Calculated properties

gaseous BF⁺, doublet, cation of: boron monofluoride | ωB97X-D3(BJ) | R_B–F 1.218 angstrom